Computed values

crystal	space group	case	theory	remark	surface energy [J/m²]
Au2CuZn4 (0001)	R-3m, No. 166	6.8 Å thin film	BLYP	doubtful: it includes the strain energy of another functional's geometry	0.55
Ta5W (100)	Cmmm, No. 65	13.8 Å thin film	PET-OMat-S (machine-learned potential)	-	2.38
Au5Ag4Ge	P4/mmm	(101) surface, 11.4 Å film	r²SCAN+rVV10	doubtful: it includes the strain energy of another functional's geometry	1.27
Sr2Cu3O5 (100)	Cmmm, No. 65	3.9 Å thin film	r²SCAN+D3(BJ)	-	1.29
BaPt2Ga2 (100)	P4/nmm, No. 129	6.7 Å thin film	HSE06 hybrid DFT	doubtful: it includes the strain energy of another functional's geometry	0.73
Pd6NiIn5 (001)	Immm, No. 71	19.4 Å thin film	r2SCAN meta-GGA	-	0.85
Ba2P (001)	Fd-3m, No. 227	13.1 Å thin film	DFT (PBEsol)	-	0.32
Y2SbTe	P4/mmm	(110) surface, 9.2 Å film	r2SCAN meta-GGA	-	0.51
Ca5Mg (110)	P4/mmm, No. 123	8.4 Å thin film	DFT-LDA	-	0.56
Ir2Pt (0001)	P-3m1, No. 164	6.7 Å thin film	HSE06 hybrid DFT	doubtful: it includes the strain energy of another functional's geometry	3.08
Ti5Co (10-10)	P63/mmc, No. 194	4.7 Å thin film	MEAM (force field)	-	2.58
tetragonal Sr2CoWO6 (100)	-	5.5 Å thin film	DFT-LDA	not the ground state; doubtful: it includes the strain energy of another functional's geometry	1.20
V4MoMn5 (110)	P4/mmm, No. 123	6.0 Å thin film	r2SCAN meta-GGA	doubtful: the cells may be in different spin or electronic states, so their differences needn't come from the stated change	2.24
BaPdCuSb2 (100)	P4/nmm, No. 129	7.0 Å thin film	r2SCAN meta-GGA	-	0.74
Nb2IrCo3	P63/mmc	(10-10) surface, 8.2 Å film	MACE-MPA-0 (machine-learned potential)	-	2.27
ScNi4As2	P42/mnm	(001) surface, 9.3 Å film	r²SCAN+SOC	doubtful: it includes the strain energy of another functional's geometry	1.72
ordered Hg0.6Zn0.4Te (010)	Imm2, No. 44	11.2 Å thin film	DFT-LDA	doubtful: it includes the strain energy of another functional's geometry	0.27
Cs3K2AuAs2 (11-20)	R-3m, No. 166	6.0 Å thin film	HISS	doubtful: it includes the strain energy of another functional's geometry	0.20
ordered AlAs0.25Sb0.75 (11-20)	P3m1, No. 156	10.6 Å thin film	LAK	doubtful: it includes the strain energy of another functional's geometry	0.58
LaCuIn2 (110)	Cmcm, No. 63	8.3 Å thin film	HISS	doubtful: it includes the strain energy of another functional's geometry	1.06
SrAg4 (100)	I4/mmm, No. 139	4.3 Å thin film	r2SCAN meta-GGA	-	0.74
Sc4AgZn2Al (10-10)	R-3m, No. 166	4.1 Å thin film	DFT (PBEsol)	-	1.55
PuNiC2 (010)	Amm2, No. 38	9.0 Å thin film	DFT (PBEsol)	-	2.31
BaMg2Bi2 (101)	I4/mmm, No. 139	17.6 Å thin film	DFT (PBEsol)	-	0.53